DFT results

Formula, Symmetry, Theory, low-frequency dielectric constant, measured
NiAg2SrF6, "P2_1/c, no. 14", r²SCAN+U and HSE06, 8.5, -
U3MnK2O11, "R-3c, no. 167", r²SCAN+U and HSE06, 20.0, -
ZnPbF6, "R-3, no. 148", r²SCAN, 7.3, -
MgFeCr4O8, Cm, r²SCAN+U and HSE06, 11.3, -
AuCuAg2F6, "P-1, no. 2", r²SCAN and HSE06, 7.5, -
CaHfV2O8, I-4m2, r²SCAN, 14.7, -
Mo2Sr3N6, "Imm2, no. 44", r²SCAN, 16.3, -
C6H10N4O8S2Zn, P-1, r²SCAN and r²SCAN+rVV10, 4.6, -
Ag2P2O5F2, C2/c, r²SCAN and r²SCAN+rVV10, 5.9, -
InYTe3, "Ama2, no. 40", r²SCAN and r²SCAN+rVV10, 12.0, -
RuBa2O2Se2, "C2/m, no. 12", r²SCAN and HSE06, 16.6, -
dibismuth trimolybdenum dodecaoxide, "P2_1/c, no. 14", r²SCAN, 25.3, "static permittivity = 19 (ceramic, at microwave frequency)"
CuBa2F6, "I4/mmm, no. 139", r²SCAN and HSE06, 14.4, -
CdZnS2, P3m1, r²SCAN, 8.9, -
Ni7Te6O18Cl2, "R-3, no. 148", r²SCAN+U and HSE06, 7.8, -
Dy2OS2, "P2_1/c, no. 14", r²SCAN, 16.4, -
CoMgTeO6, "P-31c, no. 163", r²SCAN+U and HSE06, 11.2, -
CrSiTe3, R-3, r²SCAN+rVV10 and PBEsol+U, 16.2, -
cesium hexachlorotitanate, "Fm-3m, no. 225", r²SCAN and r²SCAN+rVV10, 5.8, -
K3Ta3O12B2, "P-62m, no. 189", r²SCAN, 41.1, -
ε-VO(PO4), Cc, r²SCAN, 12.2, -
ThRb2Si3O9, "P6_3/m, no. 176", r²SCAN, 8.1, -
Al2O3, Pna21, r²SCAN, 11.3, "Al2O3 (R-3c): static permittivity = 10 (substrate, at 10 GHz)"
ZrCuBiS4, "Imma, no. 74", r²SCAN, 30.2, -